DFT results

| Crystal | Symmetry | Case | Theory | Remark | Result |
|---|---|---|---|---|---|
| monoclinic Ga₄As₃Bi | C2 | Zn_Ga defect (next to 2 As and 2 Bi), 1 in 24 | r2SCAN+D4 | doubtful | total spin magnetic moment of the cell 0.250 μ_B; max. atomic spin moment ms 0.031 μ_B |
| monoclinic strontium calcium ruthenium oxide (Sr₃CaRu₂O₉) | P2₁/c | Ba_Sr defect (site 3 of 3), 1 in 12 | r²SCAN | not the ground state | total spin magnetic moment of the cell 24 μ_B; max. atomic spin moment ms 1.698 μ_B |
| K4CdBr6 | R-3c | neutral Br vacancy, 44-atom cell | PBEsol | - | total spin magnetic moment of the cell 1 μ_B; max. atomic spin moment ms 0.289 μ_B |
| orthorhombic scandium indium aluminum nitride (Sc₃InAl₂N₆) | Pmmm | neutral Nᵢ defect, 48-atom cell | r²SCAN | - | total spin magnetic moment of the cell 1 μ_B; max. atomic spin moment ms 0.213 μ_B |
| rhombohedral LaSrAsSe | R3m | P_Se defect, 1 in 7 | BLYP | doubtful | total spin magnetic moment of the cell 0.253 μ_B; max. atomic spin moment ms 0.072 μ_B |
| tetragonal copper indium manganese selenide (Cu₂InMnSe₄) | I-42m | Ni_Mn defect, 1 in 4 | HSE06 | - | total spin magnetic moment of the cell 15 μ_B; max. atomic spin moment ms 4.412 μ_B |
| calcium oxide | - | Si_O defect, 1 in 16 | PBEsol+SOC | - | total spin magnetic moment of the cell 1.998 μ_B; max. atomic spin moment ms 0.481 μ_B; highest atom-resolved orbital moment mL in absolute value 0.023 μ_B |
| monoclinic calcium molybdate | C2/m | Lu_Ca defect (site 1 of 2), 1 in 4 | PBEsol | - | total spin magnetic moment of the cell 0.929 μ_B; max. atomic spin moment ms 0.165 μ_B |
| Ruddlesden–Popper Sr3Ti2O7 | I4/mmm | Re substituting for Sr (9-fold site), 1 in 12 | r2SCAN+rVV10 | - | total spin magnetic moment of the cell 1 μ_B; max. atomic spin moment ms 0.493 μ_B |
| monoclinic magnesium indium tin oxide (Mg₃In₂SnO₈) | Cm | neutral Mg_In defect (site 1 of 2), 28-atom cell | TM | - | total spin magnetic moment of the cell 1 μ_B; max. atomic spin moment ms 0.160 μ_B |
| TaNbV2O10 | P1 | neutral V vacancy (5-fold site), 28-atom cell | SOGGA | doubtful | total spin magnetic moment of the cell 1.002 μ_B; max. atomic spin moment ms 0.846 μ_B |
| rhombohedral Ga₃In₄P₂As₅ | R3m | neutral Va_As defect (site 4 of 5), 42-atom cell | PBEsol | doubtful: the moment doesn't fit the electron count, so bands are partly filled on this k-mesh | total spin magnetic moment of the cell 0.678 μ_B; max. atomic spin moment ms 0.064 μ_B |